r2SCAN predicts that the A15 trimolybdenum silicide (321) surface in Pm3̄n has a surface energy of 2.94 J m⁻².

r2SCAN predicts that Ti5MoN6 in P63/mmc has a formation energy of -1.65 eV/atom.

r2SCAN predicts that YRhGa in Pnma has a total magnetic moment per atom of 0.00 μ_B/atom.

r2SCAN gives cubic BiCu₃Ni₄O₁₂ in Im3̄ an elongation at peak tensile stress of 16 % and an ideal tensile strength along ⟨100⟩ of 20.6 GPa.

r2SCAN+DMFT at 600 K with a fixed double counting gives FeNiSi in Pnma a minimum of the magnetic-ion character at the VBM and at the CBM (DMFT, 0 if gapless or if the gap is set by a wide band) of 0.00 % and an average long-lived magnetic moment of the Fe atoms from DMFT of 1.21 μ_B.

r2SCAN predicts that Sr2YCu2GaO7 in Ima2 has a formation energy of -2.37 eV/atom.

CCSD(T) on pairs of molecules (with Hartree-Fock, MP2 and D4 for the rest) gives orthorhombic C₄H₄N₂ in Pnnm a crystal lattice energy calculated with CCSD(T) of 60.6 kJ mol⁻¹.

r2SCAN predicts that orthorhombic GdYAl in Pnma has a mean atomic volume of 27.0 Å3/atom.

r2SCAN predicts that tetragonal NiPd₂ in I4/mmm has a largest atomic magnetic moment of 1.08 μ_B, a μ_0M_s of 0.46 T, an absolute spin polarisation at the Fermi level of 73 % and an energy of the lowest non-ferromagnetic order relative to the ferromagnetic state of 27.1 meV per magnetic atom.

r2SCAN predicts that the monoclinic RbNaPbO₃ (110) surface in C2/c has an IP of 4.53 eV.

r2SCAN predicts that cubic Ca₄SeS₃ in Pm3̄m has a calculated band gap Eg of 2.72 eV.

PBEsol predicts that the cubic CoSn (110) surface in P2₁3 (spin-unpolarized) has a surface energy of 1.24 J m⁻².